{"formula": "orthorhombic KAuSe", "sg": "Cmcm, orthorhombic", "xc": "r²SCAN+rVV10 shifted to the HSE06 gap", "absorption threshold for vertical transitions at α = 1 μm⁻¹ [eV]": 3.27, "calculated onset–gap separation (E_onset − E_gap) [eV]": 0.53, "absorption threshold for vertical transitions at α = 10 μm⁻¹ [eV]": 3.53, "linear absorption coefficient (direct transitions, 589 nm) [per μm]": 0.00, "ideal solar cell efficiency for a 0.5 μm thick absorber with direct absorption only [%]": 2.4}
{"formula": "tetragonal Ba2PoF2", "sg": "I4/mmm, tetragonal", "xc": "r²SCAN+rVV10 shifted to the HSE06 gap", "absorption threshold for vertical transitions at α = 1 μm⁻¹ [eV]": 2.92, "calculated onset–gap separation (E_onset − E_gap) [eV]": 0.09, "absorption threshold for vertical transitions at α = 10 μm⁻¹ [eV]": 3.51, "linear absorption coefficient (direct transitions, 589 nm) [per μm]": 0.00, "ideal solar cell efficiency for a 0.5 μm thick absorber with direct absorption only [%]": 5.2}
{"formula": "triclinic C30H24Cl2N8O2", "sg": "P-1, triclinic", "xc": "r²SCAN+rVV10 shifted to the HSE06 gap", "absorption threshold for vertical transitions at α = 1 μm⁻¹ [eV]": 3.65, "calculated onset–gap separation (E_onset − E_gap) [eV]": 0.03, "absorption threshold for vertical transitions at α = 10 μm⁻¹ [eV]": 3.70, "linear absorption coefficient (direct transitions, 589 nm) [per μm]": 0.00, "ideal solar cell efficiency for a 0.5 μm thick absorber with direct absorption only [%]": 0.7}
{"formula": "orthorhombic Tl3Mg2Cl7", "sg": "Cmmm, orthorhombic", "xc": "r²SCAN+rVV10 shifted to the HSE06 gap", "absorption threshold for vertical transitions at α = 1 μm⁻¹ [eV]": 4.71, "calculated onset–gap separation (E_onset − E_gap) [eV]": 0.22, "absorption threshold for vertical transitions at α = 10 μm⁻¹ [eV]": 5.21, "linear absorption coefficient (direct transitions, 589 nm) [per μm]": 0.00, "ideal solar cell efficiency for a 0.5 μm thick absorber with direct absorption only [%]": 0.0}
{"formula": "KNaHg2Br6", "sg": "R-3", "xc": "r²SCAN+rVV10 shifted to the HSE06 gap", "absorption threshold for vertical transitions at α = 1 μm⁻¹ [eV]": 3.57, "calculated onset–gap separation (E_onset − E_gap) [eV]": 0.01, "absorption threshold for vertical transitions at α = 10 μm⁻¹ [eV]": 4.02, "linear absorption coefficient (direct transitions, 589 nm) [per μm]": 0.00, "ideal solar cell efficiency for a 0.5 μm thick absorber with direct absorption only [%]": 1.0}
{"formula": "Li4AlAsO6", "sg": "C2", "xc": "r²SCAN shifted to the HSE06 gap", "absorption threshold for vertical transitions at α = 1 μm⁻¹ [eV]": 6.43, "calculated onset–gap separation (E_onset − E_gap) [eV]": 0.26, "absorption threshold for vertical transitions at α = 10 μm⁻¹ [eV]": 6.72, "linear absorption coefficient (direct transitions, 589 nm) [per μm]": 0.00, "ideal solar cell efficiency for a 0.5 μm thick absorber with direct absorption only [%]": 0.0}
{"formula": "triclinic Ge2S5", "sg": "P-1, triclinic", "xc": "r²SCAN+rVV10 shifted to the HSE06 gap", "absorption threshold for vertical transitions at α = 1 μm⁻¹ [eV]": 3.19, "calculated onset–gap separation (E_onset − E_gap) [eV]": 0.21, "absorption threshold for vertical transitions at α = 10 μm⁻¹ [eV]": 3.55, "linear absorption coefficient (direct transitions, 589 nm) [per μm]": 0.00, "ideal solar cell efficiency for a 0.5 μm thick absorber with direct absorption only [%]": 2.7}
{"formula": "tetragonal SmTbO2Br2", "sg": "P4mm, tetragonal", "xc": "r²SCAN+rVV10 shifted to the HSE06 gap", "remark": "4f levels left out", "absorption threshold for vertical transitions at α = 1 μm⁻¹ [eV]": 6.10, "calculated onset–gap separation (E_onset − E_gap) [eV]": 0.56, "absorption threshold for vertical transitions at α = 10 μm⁻¹ [eV]": 6.36, "linear absorption coefficient (direct transitions, 589 nm) [per μm]": 0.00, "ideal solar cell efficiency for a 0.5 μm thick absorber with direct absorption only [%]": 0.0}
{"formula": "CaHfTi2O7", "sg": "P-1", "xc": "r²SCAN shifted to the HSE06 gap", "absorption threshold for vertical transitions at α = 1 μm⁻¹ [eV]": 4.68, "calculated onset–gap separation (E_onset − E_gap) [eV]": 0.05, "absorption threshold for vertical transitions at α = 10 μm⁻¹ [eV]": 4.98, "linear absorption coefficient (direct transitions, 589 nm) [per μm]": 0.00, "ideal solar cell efficiency for a 0.5 μm thick absorber with direct absorption only [%]": 0.0}
{"formula": "monoclinic Sm3Si2O6Cl5", "sg": "C2/m, monoclinic", "xc": "r²SCAN shifted to the HSE06 gap", "remark": "4f levels left out", "absorption threshold for vertical transitions at α = 1 μm⁻¹ [eV]": 6.30, "calculated onset–gap separation (E_onset − E_gap) [eV]": 0.23, "absorption threshold for vertical transitions at α = 10 μm⁻¹ [eV]": 6.65, "linear absorption coefficient (direct transitions, 589 nm) [per μm]": 0.00, "ideal solar cell efficiency for a 0.5 μm thick absorber with direct absorption only [%]": 0.0}
{"formula": "TlPb2LaBr8", "sg": "P2/m", "xc": "r²SCAN+rVV10 shifted to the HSE06 gap", "absorption threshold for vertical transitions at α = 1 μm⁻¹ [eV]": 3.84, "calculated onset–gap separation (E_onset − E_gap) [eV]": 0.39, "absorption threshold for vertical transitions at α = 10 μm⁻¹ [eV]": 4.27, "linear absorption coefficient (direct transitions, 589 nm) [per μm]": 0.00, "ideal solar cell efficiency for a 0.5 μm thick absorber with direct absorption only [%]": 0.2}
{"formula": "monoclinic VOF3", "sg": "P21/c, monoclinic", "xc": "r²SCAN+rVV10 shifted to the HSE06 gap", "absorption threshold for vertical transitions at α = 1 μm⁻¹ [eV]": 5.44, "calculated onset–gap separation (E_onset − E_gap) [eV]": 0.04, "absorption threshold for vertical transitions at α = 10 μm⁻¹ [eV]": 5.73, "linear absorption coefficient (direct transitions, 589 nm) [per μm]": 0.00, "ideal solar cell efficiency for a 0.5 μm thick absorber with direct absorption only [%]": 0.0}
{"formula": "trigonal CdScNpO6", "sg": "P-31c, trigonal", "xc": "r²SCAN shifted to the HSE06 gap", "absorption threshold for vertical transitions at α = 1 μm⁻¹ [eV]": 2.94, "calculated onset–gap separation (E_onset − E_gap) [eV]": 0.05, "absorption threshold for vertical transitions at α = 10 μm⁻¹ [eV]": 3.97, "linear absorption coefficient (direct transitions, 589 nm) [per μm]": 0.00, "ideal solar cell efficiency for a 0.5 μm thick absorber with direct absorption only [%]": 4.9}
{"formula": "monoclinic C12H21NO3S", "sg": "P21, monoclinic", "xc": "r²SCAN+rVV10 shifted to the HSE06 gap", "absorption threshold for vertical transitions at α = 1 μm⁻¹ [eV]": 6.31, "calculated onset–gap separation (E_onset − E_gap) [eV]": 0.13, "absorption threshold for vertical transitions at α = 10 μm⁻¹ [eV]": 6.58, "linear absorption coefficient (direct transitions, 589 nm) [per μm]": 0.00, "ideal solar cell efficiency for a 0.5 μm thick absorber with direct absorption only [%]": 0.0}
{"formula": "tetragonal Tl2NbO3F", "sg": "I4mm, tetragonal", "xc": "r²SCAN+rVV10 shifted to the HSE06 gap", "absorption threshold for vertical transitions at α = 1 μm⁻¹ [eV]": 3.75, "calculated onset–gap separation (E_onset − E_gap) [eV]": 0.95, "absorption threshold for vertical transitions at α = 10 μm⁻¹ [eV]": 4.02, "linear absorption coefficient (direct transitions, 589 nm) [per μm]": 0.00, "ideal solar cell efficiency for a 0.5 μm thick absorber with direct absorption only [%]": 0.4}
{"formula": "triclinic C11H16Cl2N2O2Zn", "sg": "P-1, triclinic", "xc": "r²SCAN+rVV10 shifted to the HSE06 gap", "absorption threshold for vertical transitions at α = 1 μm⁻¹ [eV]": 3.52, "calculated onset–gap separation (E_onset − E_gap) [eV]": 0.02, "absorption threshold for vertical transitions at α = 10 μm⁻¹ [eV]": 3.53, "linear absorption coefficient (direct transitions, 589 nm) [per μm]": 0.00, "ideal solar cell efficiency for a 0.5 μm thick absorber with direct absorption only [%]": 1.1}
{"formula": "C13H12ClN3O3", "sg": "Cc", "xc": "r²SCAN+rVV10 shifted to the HSE06 gap", "absorption threshold for vertical transitions at α = 1 μm⁻¹ [eV]": 3.47, "calculated onset–gap separation (E_onset − E_gap) [eV]": 0.17, "absorption threshold for vertical transitions at α = 10 μm⁻¹ [eV]": 3.49, "linear absorption coefficient (direct transitions, 589 nm) [per μm]": 0.00, "ideal solar cell efficiency for a 0.5 μm thick absorber with direct absorption only [%]": 1.2}
{"formula": "monoclinic RbCuFe(PO4)2", "sg": "P21/c, monoclinic", "xc": "r²SCAN+U shifted to the HSE06 gap", "absorption threshold for vertical transitions at α = 1 μm⁻¹ [eV]": 3.85, "calculated onset–gap separation (E_onset − E_gap) [eV]": 0.01, "absorption threshold for vertical transitions at α = 10 μm⁻¹ [eV]": 4.16, "linear absorption coefficient (direct transitions, 589 nm) [per μm]": 0.00, "ideal solar cell efficiency for a 0.5 μm thick absorber with direct absorption only [%]": 0.1}
{"formula": "rhombohedral Mn2TiSnO6", "sg": "R3, rhombohedral", "xc": "r²SCAN+U shifted to the HSE06 gap", "absorption threshold for vertical transitions at α = 1 μm⁻¹ [eV]": 3.41, "calculated onset–gap separation (E_onset − E_gap) [eV]": 0.29, "absorption threshold for vertical transitions at α = 10 μm⁻¹ [eV]": 3.55, "linear absorption coefficient (direct transitions, 589 nm) [per μm]": 0.00, "ideal solar cell efficiency for a 0.5 μm thick absorber with direct absorption only [%]": 1.6}
{"formula": "monoclinic K2Ag2CaCl6", "sg": "C2/m, monoclinic", "xc": "r²SCAN+rVV10 shifted to the HSE06 gap", "absorption threshold for vertical transitions at α = 1 μm⁻¹ [eV]": 4.71, "calculated onset–gap separation (E_onset − E_gap) [eV]": 0.29, "absorption threshold for vertical transitions at α = 10 μm⁻¹ [eV]": 5.51, "linear absorption coefficient (direct transitions, 589 nm) [per μm]": 0.00, "ideal solar cell efficiency for a 0.5 μm thick absorber with direct absorption only [%]": 0.0}
{"formula": "triclinic C2H18MnN2O12S2", "sg": "P-1, triclinic", "xc": "r²SCAN+U+rVV10 shifted to the HSE06 gap", "absorption threshold for vertical transitions at α = 1 μm⁻¹ [eV]": 7.42, "calculated onset–gap separation (E_onset − E_gap) [eV]": 1.46, "absorption threshold for vertical transitions at α = 10 μm⁻¹ [eV]": 8.95, "linear absorption coefficient (direct transitions, 589 nm) [per μm]": 0.00, "ideal solar cell efficiency for a 0.5 μm thick absorber with direct absorption only [%]": 0.0}
{"formula": "LiGdO2", "sg": "P21/c", "xc": "r²SCAN shifted to the HSE06 gap", "absorption threshold for vertical transitions at α = 1 μm⁻¹ [eV]": 5.62, "calculated onset–gap separation (E_onset − E_gap) [eV]": 0.28, "absorption threshold for vertical transitions at α = 10 μm⁻¹ [eV]": 6.27, "linear absorption coefficient (direct transitions, 589 nm) [per μm]": 0.00, "ideal solar cell efficiency for a 0.5 μm thick absorber with direct absorption only [%]": 0.0}
{"formula": "Pr2H2Br3Cl", "sg": "P3m1", "xc": "r²SCAN+rVV10 shifted to the HSE06 gap", "remark": "4f levels left out", "absorption threshold for vertical transitions at α = 1 μm⁻¹ [eV]": 4.78, "calculated onset–gap separation (E_onset − E_gap) [eV]": 0.04, "absorption threshold for vertical transitions at α = 10 μm⁻¹ [eV]": 4.83, "linear absorption coefficient (direct transitions, 589 nm) [per μm]": 0.00, "ideal solar cell efficiency for a 0.5 μm thick absorber with direct absorption only [%]": 0.0}
{"formula": "monoclinic C8H6ClNO", "sg": "P21/c, monoclinic", "xc": "r²SCAN+rVV10 shifted to the HSE06 gap", "absorption threshold for vertical transitions at α = 1 μm⁻¹ [eV]": 4.19, "calculated onset–gap separation (E_onset − E_gap) [eV]": 0.00, "absorption threshold for vertical transitions at α = 10 μm⁻¹ [eV]": 4.60, "linear absorption coefficient (direct transitions, 589 nm) [per μm]": 0.00, "ideal solar cell efficiency for a 0.5 μm thick absorber with direct absorption only [%]": 0.0}
{"formula": "rhombohedral Ba2CaB6O12", "sg": "R-3c, rhombohedral", "xc": "r²SCAN shifted to the HSE06 gap", "absorption threshold for vertical transitions at α = 1 μm⁻¹ [eV]": 7.30, "calculated onset–gap separation (E_onset − E_gap) [eV]": 0.53, "absorption threshold for vertical transitions at α = 10 μm⁻¹ [eV]": 8.26, "linear absorption coefficient (direct transitions, 589 nm) [per μm]": 0.00, "ideal solar cell efficiency for a 0.5 μm thick absorber with direct absorption only [%]": 0.0}
{"formula": "C17H15ClO2S", "sg": "P-1", "xc": "r²SCAN+rVV10 shifted to the HSE06 gap", "absorption threshold for vertical transitions at α = 1 μm⁻¹ [eV]": 4.34, "calculated onset–gap separation (E_onset − E_gap) [eV]": 0.17, "absorption threshold for vertical transitions at α = 10 μm⁻¹ [eV]": 4.56, "linear absorption coefficient (direct transitions, 589 nm) [per μm]": 0.00, "ideal solar cell efficiency for a 0.5 μm thick absorber with direct absorption only [%]": 0.0}
{"formula": "triclinic K4ZnO3", "sg": "P-1, triclinic", "xc": "r²SCAN shifted to the HSE06 gap", "absorption threshold for vertical transitions at α = 1 μm⁻¹ [eV]": 3.31, "calculated onset–gap separation (E_onset − E_gap) [eV]": 0.07, "absorption threshold for vertical transitions at α = 10 μm⁻¹ [eV]": 4.63, "linear absorption coefficient (direct transitions, 589 nm) [per μm]": 0.00, "ideal solar cell efficiency for a 0.5 μm thick absorber with direct absorption only [%]": 2.2}
{"formula": "tetragonal Ra2CuScO4", "sg": "P4/mmm, tetragonal", "xc": "r²SCAN shifted to the HSE06 gap", "absorption threshold for vertical transitions at α = 1 μm⁻¹ [eV]": 3.79, "calculated onset–gap separation (E_onset − E_gap) [eV]": 0.14, "absorption threshold for vertical transitions at α = 10 μm⁻¹ [eV]": 4.72, "linear absorption coefficient (direct transitions, 589 nm) [per μm]": 0.00, "ideal solar cell efficiency for a 0.5 μm thick absorber with direct absorption only [%]": 0.3}
{"formula": "orthorhombic Cd(NO3)2·4H2O", "sg": "Fdd2, orthorhombic", "xc": "r²SCAN+rVV10 shifted to the HSE06 gap", "absorption threshold for vertical transitions at α = 1 μm⁻¹ [eV]": 5.76, "calculated onset–gap separation (E_onset − E_gap) [eV]": 0.07, "absorption threshold for vertical transitions at α = 10 μm⁻¹ [eV]": 6.78, "linear absorption coefficient (direct transitions, 589 nm) [per μm]": 0.00, "ideal solar cell efficiency for a 0.5 μm thick absorber with direct absorption only [%]": 0.0}
{"formula": "rhombohedral K3(B12H12)I", "sg": "R-3m, rhombohedral", "xc": "r²SCAN shifted to the HSE06 gap", "absorption threshold for vertical transitions at α = 1 μm⁻¹ [eV]": 6.10, "calculated onset–gap separation (E_onset − E_gap) [eV]": 0.21, "absorption threshold for vertical transitions at α = 10 μm⁻¹ [eV]": 6.79, "linear absorption coefficient (direct transitions, 589 nm) [per μm]": 0.00, "ideal solar cell efficiency for a 0.5 μm thick absorber with direct absorption only [%]": 0.0}
{"formula": "orthorhombic K2CrCl5·H2O", "sg": "Pnma, orthorhombic", "xc": "r²SCAN+U shifted to the HSE06 gap", "absorption threshold for vertical transitions at α = 1 μm⁻¹ [eV]": 4.40, "calculated onset–gap separation (E_onset − E_gap) [eV]": 0.11, "absorption threshold for vertical transitions at α = 10 μm⁻¹ [eV]": 4.79, "linear absorption coefficient (direct transitions, 589 nm) [per μm]": 0.00, "ideal solar cell efficiency for a 0.5 μm thick absorber with direct absorption only [%]": 0.0}
{"formula": "rhombohedral ZrP2S6", "sg": "R3, rhombohedral", "xc": "r²SCAN+rVV10 shifted to the HSE06 gap", "absorption threshold for vertical transitions at α = 1 μm⁻¹ [eV]": 2.78, "calculated onset–gap separation (E_onset − E_gap) [eV]": 0.07, "absorption threshold for vertical transitions at α = 10 μm⁻¹ [eV]": 3.07, "linear absorption coefficient (direct transitions, 589 nm) [per μm]": 0.00, "ideal solar cell efficiency for a 0.5 μm thick absorber with direct absorption only [%]": 7.1}